First-principles data

tetragonal niobium arsenide (NbAs) (I4₁md), isolated 0.69 nm thick (100) slab, 4 atomic layers, with 2.4 N atoms/nm² adsorbed in an ordered layer on the top face / PBEsol + non-self-consistent spin-orbit coupling on rescaled r2SCAN geometries (remark: functionals differ widely on its moments; run without spin, though it may be magnetic) / electronic density of states D(EF) per atom of the conducting material: 0.847 states/(eV atom)
lone N adatom on the bare (010) face of NiSi (space group No. 62 in the Pnma setting, b shortest) / transition-state theory on r2SCAN+rVV10 (remark: this method missed its lab check on barriers; a lower route may have been missed; probably depends on the cell's size; the thin slab distorts; the surface is metastable, as it has a lower form) / single-path hopping rate in the second most favorable direction at 25 °C: 1.2e-26 s⁻¹ / single-path hopping rate in the second most favorable direction at 100 °C: 8.1e-19 s⁻¹ / single-path hopping rate in the second most favorable direction at 250 °C: 7.2e-10 s⁻¹ / single-path hopping rate in the second most favorable direction at 400 °C: 6.7e-05 s⁻¹
(11-20) surface of wurtzite (P63mc) GaN, with water at a chemical potential of -1.0 eV from a free molecule's energy at 0 K, lowest termination found / r2SCAN+rVV10 (remark: this method missed its lab check) / excess surface energy: 0.50 J/m^2
TiO₂-terminated tetragonal SrTiO₃(001), initially bare, with 5.0 O per nm² each replaced by 2 F, reaction O(surface) + F2(g) → 2 F(surface) + 1/2 O2(g), 1.21 nm² cell / RPBE//r2SCAN+rVV10 (remark: not checked against measurements; a rebuilt layer, which a real surface needn't reach; the slab may be too thin) / coverage-averaged reaction energy, 0 → this coverage: -5.05 eV
β-Si3N4(0001) with 6.0 NH2 and 6.0 NH per nm², etch step (*N)2SiF2 + HF(g) + HF(g) → (*N)SiF3 + *NH + HF(g) (HF breaking the Si-N back bond, with a second HF as the proton's relay; once the site has reacted with 1 HF; the site also has a dative bond to *NH2), 1.50 nm² cell / rev-vdW-DF2//r2SCAN+rVV10 (remark: not checked against measurements) / ΔE_rxn (separated reactants → separated products): -0.49 eV / ΔE_rxn (separated reactants → adsorbed products, before desorption): -0.97 eV
a-HfOF₂, reaction Hf(acac)2* + 2 F* → Hf vacancy + HfF2(acac)2(g) at a top Hf atom (originally bonded to 6 F), 1.39 nm² cell / HSE06-D3(BJ)//r2SCAN+rVV10 (remark: not checked against measurements; a state may be metastable; one site of one small amorphous model) / etch product desorption energy: 3.05 eV
wurtzite Al₀.₆₇Sc₀.₃₃N(0001) capacitor with short-circuited Mo(110) electrodes, 8 cation planes thick, ordered alloy with zigzag chains of the rarer cation, bcc Mo strained to fit the film, abrupt single-domain model, with Ru in place of the metal of the electrode's first plane at its top interface, polarized away from the top interface, planes counted from the interface that the polarization points away from / r2SCAN+rVV10 (remark: not checked against measurements; an electrode reconstructed) / DOS at the Fermi level in cation layer 1: 0.024 per eV per cation / DOS at the Fermi level in cation layer 2: 0.0038 per eV per cation / DOS at the Fermi level in cation layer 3: 0.00038 per eV per cation / DOS at the Fermi level in cation layer 4: 9.3e-05 per eV per cation / DOS at the Fermi level in cation layer 5: 0.00027 per eV per cation / DOS at the Fermi level in cation layer 6: 0.0014 per eV per cation
gallium phosphide (GaP), Zn-Cd pair (Zn_{Ga}–Cd_{Ga}), in its lowest form at each charge / DFT (r2SCAN) (remark: not checked against measurements) / P_min (q = 0), lowest principal value of the elastic dipole tensor Pij (P > 0 for expansion): -4.5 eV / second-largest principal component of the elastic dipole tensor for charge state 0 (positive if the defect expands the lattice): 7.5 eV / maximum eigenvalue of the elastic dipole tensor Pij for q = 0 (positive = expansive): 9.5 eV
In-Ga-O in the amorphous phase (In:Ga at. ratio 3:1), O atom (bonded to 2 In and 1 Ga at 1.81 to 2.18 Å), defect-free, quenched sample 8 / LAK on r2SCAN geometries (remark: such values missed their lab check; a learned potential made the glass) / ¹⁷O C_Q: 2.72 MHz
isolated zinc atom adsorbed on pristine monoclinic HfO₂(1̄11) / transition-state theory on HSE06//r2SCAN+rVV10 with r2SCAN+rVV10's prefactor (remark: the same calculation in r2SCAN+rVV10 missed its lab check on barriers) / surface-diffusion hop rate per path, lowest-barrier direction, 25 °C: 6.5e+11 s⁻¹ / surface-diffusion hop rate per path, lowest-barrier direction, 100 °C: 1.4e+12 s⁻¹
intermediate in the aqueous cleavage of the Y-O bond of Y(OH)2(H2O)-OY(OH)2(H2O) (a cluster model of Y2O3) by H2O2 (keeping its O-O bond), 3 further explicit waters, etchant at 1 mol/L, a path on which the metal first binds the new group; at this point: with the bond whole and a new group other than water on the metal / B3LYP-D4/C-PCM / Y(central)–O(leaving) bond length: 2.261 Å
gas-phase abstraction Ir(acac)3 + CH3 → Ir(CH3C(O)CHC(CH2)O)(acac)2 + CH4, acac: acetylacetonate / ωB97M-V//ωB97X-D3(BJ) / Eckart tunneling correction factor for the highest transition state at 100 °C: 8.4 / Eckart tunneling correction factor for the highest transition state at 200 °C: 3.5 / Eckart tunneling correction factor for the highest transition state at 300 °C: 2.3 / Eckart tunneling correction factor for the highest transition state at 400 °C: 1.8
amorphous multicomponent oxide with In, Ga and Zn cations in a mole ratio of 4:1:1, O atom (bonded to 2 In and 1 Ga; 2.54 Å from the defect) at an O vacancy holding one H (charge -1; as H on metal; the missing O was bonded to 2 In, 1 Ga and 1 Zn; nearest metals In at 1.7 Å, Ga at 1.8 Å, Zn at 2.3 Å, In at 2.5 Å and Zn at 3.8 Å) / LAK on r2SCAN geometries (remark: such values missed their lab check; a learned potential made the glass; metals trap two of the electrons, and in HSE06 such forms are almost never as stable as charge +1) / ¹⁷O C_Q: 5.59 MHz
Ge_2O≡Ge dangling bond near the Ge(001)/HfO₂ interface, 0.4 Å into the Ge from interface 2, the lower (001) face of Ge against HfO2, total charge 0, reaction: Ge• + H2O → Ge-OH + H / RPBE (remark: one path at one site in one model; the released atom ends up bonded, not free; may include a change elsewhere in the stack; more than one step, with one saddle converged; not checked against measurements) / energy of the transition state with respect to the neutral dangling bond plus free H₂O: 1.48 eV
ZrCl₄ on the clean rutile GeO₂(110) surface, coverage 0.93 per nm², intact / r2SCAN+rVV10 (remark: not checked against measurements; depends on the slab's thickness) / adsorption energy, negative when adsorption is favourable: -2.38 eV
RuSi (Pm-3m), Ga migration by the vacancy mechanism, on Si's site, paired with a vacancy of Si / PBEsol on r2SCAN geometries (remark: not checked against measurements; activation energies built on it missed their lab check) / migration energy for three-dimensional diffusion: 1.86 eV / energy of the highest solute–vacancy exchange transition state above the lowest-energy solute–vacancy pair: 1.85 eV
clean (110) surface of InP, etch step CF3I(g) → CF3 (on 1 In) + I (on 1 P) (CF3I breaking its C-I bond), 1.47 nm² cell / rev-vdW-DF2//r2SCAN+rVV10 (remark: not checked against measurements) / E_ads of the reactant prior to reaction (more negative = stronger binding): -0.59 eV / energy change from the separated reactants to the product: -0.61 eV
zinc oxide (ZnO), vacancy-Al pair (V_{Zn}–Al_{Zn}), charge -1, C1 symmetry, local vibrational mode: the highest of 7 found about its light atoms, mainly a stretch of O-Al / DFT (r2SCAN) (remark: its lab check passed, but had no case like this; the defect has a further local mode, which wasn't calculated) / change in harmonic vibrational frequency on ¹⁸O labelling of one ¹⁶O lying 1.73 Å from the Al of the defect: -27.9 cm⁻¹
4H-silicon carbide, C-Al pair (C_{Si}–Al_{Si}), 4H polytype, charge 0, spin 1/2, on the quasi-cubic site of Si and the quasi-cubic site of Si, about C1 symmetry, nucleus: C with 3 Si at 1.85 to 1.87 Å and 1 Al at 1.96 Å, 3.26 Å from the atom with the most spin / r2SCAN on HSE06 geometries / integrated spin magnetization in the atom's Voronoi volume: 0.083 electrons
hexagonal tantalum nitride (TaN) (P6̄m2), Pd incorporated on the N sublattice (Pd_{N}), rich limits set by the pure elements or spontaneous vacancies, ignoring other compounds / PBEsol on r2SCAN geometries (remark: not checked against measurements) / Pd impurity formation energy in the Ta-rich limit, referenced to bulk Pd: 7.42 eV / Pd impurity formation energy in the N-rich limit, referenced to bulk Pd: 10.09 eV
the aqueous cleavage of the Si-O bond of Si((CH2)3NH2)(OH)2-OSiH3 (a cluster model of a low-k film or a silane's monolayer) by acid hydrolysis with H3O⁺, 3 further explicit waters, etchant at 1 mol/L, associative path / ωB97M-V/C-PCM//B3LYP-D4 (remark: this method missed its lab check; a structure keeps a stray imaginary mode) / Gibbs free energy of the first transition state (Si-O bond formation) relative to the separated reactants at 25 °C: 14.3 kJ/mol
gallium arsenide (GaAs), vacancy-Be pair (V_{As}–Be_{Ga}), net spin 1 μB at charge +1 and 0 μB at charge 0, in a metastable form at charge +1 and 0 / HISS (remark: one charge is never the lowest (negative U); one vibration describes it poorly; from an extrapolated curve; such barriers missed their lab check, and real ones can be far lower) / Marcus barrier for hole capture in charge state 0: 0.05 eV
amorphous Ga-Zn oxide (Ga:Zn = 5:1), Ga atom (bonded to 5 O; 3.90 Å from the defect) at interstitial H (charge +1; as a hydroxyl; nearest metals Ga at 2.4 Å, Ga at 2.5 Å, Ga at 2.9 Å, Ga at 3.1 Å and Zn at 3.3 Å) / DFT (r2SCAN) (remark: not checked against measurements; a learned potential made the glass; without the cell's charged background, about 0.2 eV higher per unit of positive charge; with the core hole its sign may differ) / Ga 1s binding energy shift without final-state effects, relative to the Ga average in the defect-free film: 0.06 eV / change in the atom's initial-state Ga 1s binding energy on introducing the defect: -0.04 eV
the reaction SiHCl3* → SiCl3* + H* on Si-terminated TaSi2(10-12) precovered with 7.9 Br per nm², 1.53 nm² cell / RPBE//rev-vdW-DF2 (remark: the layer has a lower arrangement that the search missed; the barrier may be too high, as the path starts above the reactants' lowest state; the surface itself rearranges; the layer rearranges into a higher form than its reference, and a lower one may exist; may include a further rebuilding of the surface) / ETS relative to the gas-phase reactant: 3.11 eV
bare Ta(110), Ge atom (in GeH; bonded to H, and to 4 Ta of the surface) of reacted GeH4 (split into GeH (on Ta) and 3 × H (on Ta)), coverage 0.81 per nm² / RPBE ΔSCF on r2SCAN+rVV10 geometries (remark: not checked against measurements; a 3p hole stands in for the 3d one; other products may be lower) / Ge 3d5/2 BE shift from Ge with 4 bonded H neighbors in GeH₄ vapor (WF of the adsorbate-free surface added): -3.95 eV
GeTe (R3m), polar rhombohedral structure, in compression along [2-1-10], other stresses relaxed / DFT (r2SCAN) (remark: past the first instability in r2SCAN) / stiffness of the softest long-wavelength acoustic mode at 14% compressive strain: 4.2 GPa / stiffness of the softest long-wavelength acoustic mode at 16% compressive strain: -0.2 GPa / stiffness of the softest long-wavelength acoustic mode at 18% compressive strain: -6.0 GPa / stiffness of the softest long-wavelength acoustic mode at 19% compressive strain: -14.9 GPa
Ir-substituted tetragonal MoSi₂(112) (Si-terminated, one Si → Ir, site depth 2.5 Å) / r2SCAN+rVV10 on rescaled rev-vdW-DF2 geometries (remark: the same calculation in rev-vdW-DF2 missed its lab check on pure metals) / Ir_Si defect formation energy with chemical potentials from solid Ir and solid Si: 1.96 eV / solute segregation energy (zero at the corresponding site 4.4 Å deep, negative where this site is more stable): -0.95 eV
Hf₂Si₂O₅N₂ (amorphous), reaction Si-N + HBr → Si-Br + H-N of one molecule with one Si-N bond, at one 1.78 Å bond picked for a low transition state, with the attacked Si bonded to 2 O and 2 N, and the leaving N to 1 Si and 3 Hf at angles of 98°, 112° and 136° to the bond / PBE0-D3(BJ) on r2SCAN+rVV10 geometries (remark: a learned potential made the glass; the highest of 2 saddles; a higher saddle may lie on the way) / calculated Γ-point band gap of the cell at the transition state: 4.34 eV
cubic scandium nitride (ScN) (Fm3̄m), in tension along [111], other stresses relaxed / DFT (r2SCAN) (remark: past the first instability in r2SCAN) / Sc-N bond length (most elongated bond of this type) under a tensile strain of 40%: 2.583 Å / Sc-N bond length (most elongated bond of this type) under a tensile strain of 42.5%: 2.607 Å / Sc-N bond length (most elongated bond of this type) under a tensile strain of 45%: 2.629 Å
Si0.5Ge0.5(100), with OH on each dimer's Si and H on its Ge, on alternate sides of the row, etch step (*GeH)(*Si)2Si(OH) + HF(g) + H2O(g) → (*Si)2SiF(OH) + *GeH2 + H2O(g) (HF breaking the Si-Ge dimer bond, with H2O as the proton's relay), at the Si that starts bonded to O at 1.66, Si at 2.35, Si at 2.36 and Ge at 2.47 Å, whose 2.47 Å bond breaks, 1.22 nm² cell / HSE06-D3(BJ)//r2SCAN+rVV10 with a ωB97M-V cluster correction (remark: r2SCAN+rVV10 missed its lab check on barriers; one random arrangement of the alloy) / barrier height ΔE‡ above the adsorbed pre-reaction complex: 0.89 eV / TS energy relative to isolated reactants: -0.24 eV / reverse barrier height measured from the adsorbed product state: 1.62 eV / effective activation energy Ea,eff (largest rise from any state to any subsequent state, desorption included): 0.89 eV
gas-phase ligand-exchange TS for ZrF₄ + BCl₃ → ZrClF₃ + BCl₂F, singlet path, step 1 of 2 / ωB97X-D3(BJ) / boron–fluorine distance for the bond that the reaction forms: 2.08 Å / MBO(B–F) for the bond formed during the reaction: 0.22
polar orthorhombic Hf₀.₅Zr₀.₅O₂ whose cation sites are 3.12% Al and 3.12% Sc, with 1.56% of the O sites vacant to compensate, stress-free, one quasi-random Hf15Zr15AlScO63 cell, uniform polarization reversal with the polar and spacer layers swapping roles / DFT (r2SCAN) (remark: the same calculation in r2SCAN+rVV10 missed its lab check; another path to the same state is lower; real films switch at far lower fields) / Ec (intrinsic, max. path slope, forward): 12.6 MV/cm / intrinsic coercive field for backward switching, from the steepest slope of the energy path: 9.1 MV/cm